Calculated properties

Ag6LaSi2 (P4/mmm) by SCAN (remark: doubtful: it includes the strain energy of another functional's geometry) => formation energy from the elements -0.24 eV/atom
HfZrNi2Au2Al2 (P3m1) by SCAN => formation energy from the elements -0.80 eV/atom